Calculations on CsZn2As2 [I4/mmm] with r2SCAN meta-GGA yield a formation energy per atom of -0.44 eV/atom. Calculations on schafarzikite-type NiSb2O4 with r²SCAN+U yield a formation energy per atom of -1.45 eV/atom. With r2SCAN meta-GGA, we obtain for Sc6RhN4 [I4/mmm] a formation energy per atom of -1.78 eV/atom. Calculations on Cu3AlSi2B12 [P4_2/mmc] with r²SCANh yield a formation energy per atom of 0.34 eV/atom. Calculations on 4Hb-TaS2 [P6_3/mmc] with rev-vdW-DF2 yield a formation energy per atom of -1.13 eV/atom. Experimentally, TaS2 (hexagonal) has a formation enthalpy of -354 kJ/mol (298 K). With rev-vdW-DF2, we obtain for BiMgSiF9 [R3c] a formation energy per atom of -3.08 eV/atom. With r²SCANh, we obtain for kamiokite (Fe2Mo3O8) a formation energy per atom of -1.94 eV/atom. Calculations on LiScRhH6 [F-43m] with r2SCAN meta-GGA yield a formation energy per atom of -0.48 eV/atom. With DFT (PBEsol), we obtain for TiV2C3 [P-3m1] a formation energy per atom of -0.66 eV/atom. With r²SCAN+rVV10, we obtain for NiSiSe [Pca2_1] a formation energy per atom of -0.35 eV/atom. With r²SCAN+rVV10, we obtain for Sb4Te2Se [R-3m] a formation energy per atom of -0.13 eV/atom. Calculations on PtSnO4 [Pnma] with r2SCAN meta-GGA yield a formation energy per atom of -1.18 eV/atom. With r2SCAN meta-GGA, we obtain for LiGe [I4_1/amd] a formation energy per atom of -0.27 eV/atom. With r2SCAN meta-GGA, we obtain for Zr2TaNb6Pb [P4/mmm] a formation energy per atom of -0.03 eV/atom. With r²SCAN+U, we obtain for TiV2O7 [P21/c] a formation energy per atom of -2.59 eV/atom. Calculations on CaDy3Ni6P6O2 [P4mm] with r2SCAN meta-GGA yield a formation energy per atom of -1.50 eV/atom. Calculations on Y2Ge2O7 [C2/m] with r²SCAN+rVV10 yield a formation energy per atom of -2.88 eV/atom. Calculations on HfTiBe2Si2 [P-3m1] with r2SCAN meta-GGA yield a formation energy per atom of -0.62 eV/atom. With r2SCAN meta-GGA, we obtain for Sc6Ni7Ga16 [Fm-3m] a formation energy per atom of -0.55 eV/atom. Calculations on Sr5As4 [Cmce] with r²SCAN+rVV10 yield a formation energy per atom of -1.36 eV/atom. With HSE06 hybrid DFT, we obtain for Mg2Al3O6 [I-43m] a formation energy per atom of -2.85 eV/atom. Calculations on Ba3SrGa4Al2O12Te [Cm] with r2SCAN meta-GGA yield a formation energy per atom of -2.67 eV/atom. With r2SCAN meta-GGA, we obtain for CrSi12As6 [R-3] a formation energy per atom of 0.22 eV/atom. Calculations on Mg2Au [P4/nmm] with r2SCAN meta-GGA yield a formation energy per atom of -0.44 eV/atom.